Task: estimate the r2SCAN meta-GGA result for the Y-Hf pair (Y_Al–Hf_Al) in wurtzite AlN (ground-state structure at each charge state q) (remark: not checked against measurements).
Answer: algebraically smallest eigenvalue of Pij, the elastic dipole tensor, in the 0 charge state (positive if the crystal expands) 25.9 eV, second-largest principal component of the elastic dipole tensor for charge state 0 (positive if the defect expands the lattice) 30.2 eV and maximum eigenvalue of the elastic dipole tensor Pij for q = 0 (positive = expansive) 32.2 eV

Task: estimate the HISS result for a substitutional Tc impurity at the Ti site (Tc_Ti) in rutile TiO2 [P4_2/mnm, #136] (total magnetic moment 3 μB for q = -2 and 4 μB for q = -3) (remark: a lower electronic state was found; depends on the cell's size; such values missed their lab check).
Answer: vertical optical transition energy for electron ionization at q = -3 1.95 eV

Task: estimate the r2SCAN ΔSCF on r2SCAN+rVV10 geometries result for a C atom (in a molecule with no bond to the surface; bonded to 3 H and C) of intact adsorbed acetic acid on alpha-quartz SiO2(0001) bearing 9.7 geminal silanol groups per square nanometer (adsorbate coverage of 0.70 per nm²) (remark: not checked against measurements).
Answer: ΔEB(C 1s) relative to C coordinated by 3 H and one C in AcOH gas 0.11 eV, initial-state C 1s CLS vs. C with 3 H and one C as nearest neighbors in AcOH vapor 0.84 eV and core-hole screening contribution to the C 1s binding energy shift with respect to C bound to 3 H and another C in gaseous AcOH -0.73 eV

Task: estimate the r2SCAN+rVV10 result for the etch step (*N)2(*NH)Si(NH2) + HF(g) + H2O(g) → (*N)2SiF(NH2)···*NH2 + H2O(g) (HF adding across the Si-N back bond (to *NH), with H2O as the proton's relay) on non-crystalline Si3N4 with surface concentrations [NH2] = 4.3 nm⁻² and [NH] = 4.3 nm⁻² (the Si initially bonded to N (1.71, 1.71, 1.81, 1.85 Å), simulation cell of 1.16 nm²) (remark: not checked against measurements; its edge-sharing tetrahedra may be unusually reactive; one patch of a glass that a learned potential made; one site of one small amorphous model; other bonds change too; the surface is metastable, as it has a lower form).
Answer: energy of reaction for infinitely separated reactants and products -2.88 eV

Task: estimate the RPBE//r2SCAN+rVV10 result for the etch step *In + *OH + HBr(g) → *In-Br + H2O(g) (HBr turning OH into H2O) on bixbyite In2O3(111), hydroxylated, bridging OH at 3.4 per nm² (in-plane cell area of 1.78 nm²) (remark: not checked against measurements; a better way to the gas may need less).
Answer: desorption energy E_des of the volatile product 0.55 eV

Q: What does r2SCAN on HSE06 geometries give for the vacancy-S pair (V_Ga–S_N) in wurtzite GaN [P6_3mc, #186] (charge +1, spin 3/2, about C3v symmetry, nucleus: Ga with 4 N at 1.93 to 1.94 Å, 1.94 Å from the atom with the most spin, mean of 3 alike) (remark: the ground state is unsure; the isotropic part lacks core polarization; in a test radical the isotropic part was over 25% off the all-electron value)?
A: The Fermi contact term for ⁶⁹Ga is -35.0 MHz and the dipolar hyperfine coupling T(⁶⁹Ga) (A∥ = A_iso + 2T) is 1.27 MHz.

Q: What does HSE06 ΔSCF on r2SCAN+rVV10 geometries give for a Ti atom (bonded to 4 O, and to O of the surface) of intact adsorbed Ti(OMe)4 on (2×1)-reconstructed Si(100) surface with one Si–OH and one Si–H per dimer, all Si–OH on the same side of the row (adsorbate coverage of 0.85 per nm²) (remark: not checked against measurements; the surface is metastable, as it has a lower form; at best metastable, as a reacted form is lower; less sure, as electrons probably drifted into a level that the hole pulls down; less sure for a transition metal in a compound)?
A: The core-level Ti 2p3/2 binding-energy shift (relative to Ti bonded to 4 O in gaseous Ti(OMe)4) is -0.82 eV.

Task: estimate the rev-vdW-DF2 result for the reaction Al(N(CH3)2)2(Me-amd)* → Al(N(CH3)2)2* + Me-amd* on Al-terminated NiAl(100) (Me-amd: N,N'-dimethylacetamidinate) (remark: the barrier may be far too high, as the path may not begin at the reactant's lowest pose).
Answer: Al-N bond length in the transition state (breaking bond) 3.29 Å, imaginary frequency of the transition state (magnitude, rigid slab) 31 cm⁻¹, net adsorbate charge at the transition state from Bader analysis -2.93 e and ZPE correction to Ea,fwd -0.03 eV